Simulation summary

## Cu4Ag3Sn3 (P3m1), -3% biaxial strain in the (0001) plane
PBEsol results
DOS near EF (about ±0.2 eV): 0.364 states/eV per atom
elastic strain energy: 10.93 meV per atom
average in-plane normal stress (+ tensile, − compressive): -3.140 GPa

## InMn2Rh3 (P4/mmm)
MS1 results
DOS near EF (about ±0.2 eV): 0.670 states/eV per atom
spin polarization around the Fermi energy: 59.54 %
largest on-site spin moment: 3.814 Bohr magnetons

## LaRu₂Ga (Cmcm, #63), in the LaRu₂Si lattice
BLYP results
DOS near EF (about ±0.2 eV): 0.700 states/eV per atom

## Sc4CoCu3 (P4/mmm), -2.4% biaxial strain in the (001) plane
HSE06 results
DOS near EF (about ±0.2 eV): 0.509 states/eV per atom
spin polarization around the Fermi energy: -1.70 %